RPBE-D3//r2SCAN+rVV10 run on SO2 adsorbed on Si(111)-(1×1)-H with monolayer H termination of the top Si atoms, adsorbed as the whole molecule, 0.87 per square nanometre (remark: not checked against measurements) finished: binding energy to the surface (negative if bound) = -0.18 eV
HSE06-D3//r2SCAN+rVV10 run on Hf(MeCp)2Me(OMe) adsorbed on α-cristobalite SiO2(101) with 2.4 OSiMe3 and 2.4 OH per nm², adsorbed as the whole molecule, 0.61 per square nanometre (remark: not checked against measurements; one of several forms of this termination) finished: binding energy to the surface (negative if bound) = -0.81 eV
CCSD(T)-corrected RPA+rSE//r2SCAN+rVV10 run on HBr adsorbed on β-Si3N4(0001) with 6.0 NH2 and 6.0 NH per nm², coverage 0.67 per nm², intact (remark: not checked against measurements; at best metastable, as a reacted form is lower in r2SCAN+rVV10) finished: binding energy to the surface (negative if bound) = -0.17 eV